1. MnFe$_{4}$ in R$\bar{3}$m, Zn-on-Mn substitution, 1-in-7 replacement: HSE06 density of electronic states g(E) within roughly 0.4 eV on either side of the Fermi level 0.389 states/eV per atom, electron spin polarization in an energy window around E$_{F}$ -55.35 %, net spin magnetic moment per cell 97.13 μB, largest atomic spin magnetic moment 3.550 μB
2. Ba$_{2}$MgAu$_{4}$Zn$_{3}$ in P$\bar{4}$m2, neutral vacancy on the Zn sublattice (4-fold site), 30-atom supercell: PBEsol density of electronic states g(E) within roughly 0.4 eV on either side of the Fermi level 0.484 states/eV per atom
3. Ca$_{3}$Au$_{4}$Sn in R$\bar{3}$m, Cu-on-Au substitution (14-fold site), 1-in-16 replacement: PBEsol density of electronic states g(E) within roughly 0.4 eV on either side of the Fermi level 0.397 states/eV per atom
4. TiNbZnSn in Pmmm, neutral vacancy on the Sn sublattice, 32-atom supercell: r2SCAN+SOC density of electronic states g(E) within roughly 0.4 eV on either side of the Fermi level 0.545 states/eV per atom
5. W$_{7}$Mo$_{5}$ in Cmmm, vanadium-on-W substitution (site 2 of 3), 1-in-14 replacement: r2SCAN density of electronic states g(E) within roughly 0.4 eV on either side of the Fermi level 0.498 states/eV per atom
6. Pd3Cu13 in Amm2: HSE12 density of electronic states g(E) within roughly 0.4 eV on either side of the Fermi level 0.194 states/eV per atom
7. NaAlSi in P4/nmm, neutral vacancy on the Na sublattice, 24-atom supercell: LDA (remark: doubtful) density of electronic states g(E) within roughly 0.4 eV on either side of the Fermi level 0.181 states/eV per atom
8. WRu$_{3}$Ge$_{4}$ in R3, neutral vacancy on the W sublattice, 32-atom supercell: TM density of electronic states g(E) within roughly 0.4 eV on either side of the Fermi level 0.560 states/eV per atom
9. La$_{3}$Pt$_{4}$Ga$_{4}$ in C2/m, Ni-on-Pt substitution (6-fold site), 1-in-12 replacement: r2SCAN density of electronic states g(E) within roughly 0.4 eV on either side of the Fermi level 0.469 states/eV per atom
10. Zr$_{2}$Ir$_{3}$PtSi$_{4}$ in C222, Ti-on-Zr substitution, 1-in-6 replacement: PBEsol density of electronic states g(E) within roughly 0.4 eV on either side of the Fermi level 0.414 states/eV per atom
11. Mo$_{2}$C in P$\bar{3}$1m, Re-on-Mo substitution, 1-in-18 replacement: PBEsol density of electronic states g(E) within roughly 0.4 eV on either side of the Fermi level 0.650 states/eV per atom
12. BaPtZn$_{3}$ in I4mm, In-on-Zn substitution (5-fold site), 1-in-15 replacement: r2SCAN+SOC density of electronic states g(E) within roughly 0.4 eV on either side of the Fermi level 0.492 states/eV per atom
13. BaMg$_{2}$AgIn in I4mm, Zn-on-Ag substitution, 11.1% Zn-doped: PBEsol (remark: doubtful: it relaxed to a cell whose proportions differ from the given one's by over 8%) density of electronic states g(E) within roughly 0.4 eV on either side of the Fermi level 0.701 states/eV per atom
14. Ag2Pt3Cu3 in R-3m: PBEsol density of electronic states g(E) within roughly 0.4 eV on either side of the Fermi level 0.452 states/eV per atom, alloy formation enthalpy from the R$\bar{3}$m parent compounds Pt$_{5}$Cu$_{3}$ and Ag$_{5}$Cu$_{3}$ 18.87 meV/atom
15. In7Al in Fm-3m, Tl substituting for In (next to 12 In), 1 in 28: PBEsol (remark: doubtful) density of electronic states g(E) within roughly 0.4 eV on either side of the Fermi level 0.571 states/eV per atom
16. Mg$_{2}$InBi in P4/mmm: HSE06 density of electronic states g(E) within roughly 0.4 eV on either side of the Fermi level 0.336 states/eV per atom
17. Ca$_{2}$Ni$_{4}$Al$_{3}$Ga in C222: r2SCAN density of electronic states g(E) within roughly 0.4 eV on either side of the Fermi level 0.539 states/eV per atom
18. CrTiHfN3 in P3m1, neutral Hf vacancy, 24-atom cell: PBEsol (remark: not the ground state) density of electronic states g(E) within roughly 0.4 eV on either side of the Fermi level 0.348 states/eV per atom, electron spin polarization in an energy window around E$_{F}$ 2.69 %, largest atomic spin magnetic moment 2.001 μB
19. PtNi$_{3}$Cu$_{2}$Al$_{4}$ in P3m1, Cd-on-Al substitution (next to 3 Al, 2 Ni and 3 Pt), 1-in-16 replacement: rMS-RPBEl density of electronic states g(E) within roughly 0.4 eV on either side of the Fermi level 0.482 states/eV per atom
20. RuPt$_{2}$CuAl$_{2}$ in P$\bar{4}$m2, neutral Al self-interstitial, 24-atom supercell: HSE12s density of electronic states g(E) within roughly 0.4 eV on either side of the Fermi level 0.386 states/eV per atom
21. NbVNi in Amm2: HSE06 density of electronic states g(E) within roughly 0.4 eV on either side of the Fermi level 0.723 states/eV per atom
22. ScZrPd$_{6}$ in P4/mmm, neutral vacancy on the Zr sublattice, 32-atom supercell: r2SCAN (remark: doubtful) density of electronic states g(E) within roughly 0.4 eV on either side of the Fermi level 0.668 states/eV per atom
23. PtCu$_{3}$Zn$_{4}$ in Pmma, Al-on-Zn substitution (site 2 of 2), 1-in-16 replacement: r2SCAN density of electronic states g(E) within roughly 0.4 eV on either side of the Fermi level 0.280 states/eV per atom
24. SrYZn$_{2}$Ga$_{2}$ in C2/m, La-on-Sr substitution, 1-in-4 replacement: WC density of electronic states g(E) within roughly 0.4 eV on either side of the Fermi level 0.433 states/eV per atom